Calculated properties

TPSS predicts that Fe$_2$CaSi$_2$ (I4/mmm) ([100] axis strained uniaxially by -1%) has a magnetization M of 0.6 μ_B/atom. r2SCAN gives InSc$_2$N$_3$ (I4/mmm) (under an applied pressure of 20 GPa) an a-axis lattice constant of 3.136 Å, a lattice constant c of 13.36 Å, a density of 6.234 g/cm^3, an average nearest-neighbor distance of 2.181 Å, a minimum first-shell distance around N of 2.163 Å and a longest N bond length in the first coordination shell of 2.282 Å. HISS gives SrBaNa$_2$P$_2$ (P$\bar{4}$m2) a V/N of 31 Å^3/atom. PBEsol predicts that HfCdO$_3$ (R$\bar{3}$) (ε$_{biax}$ = +2.4% in the (10$\bar{1}$0) plane) has a strain energy of 9.013 meV atom⁻¹ and a mean in-plane normal stress in the tension-positive convention of 4.486 GPa.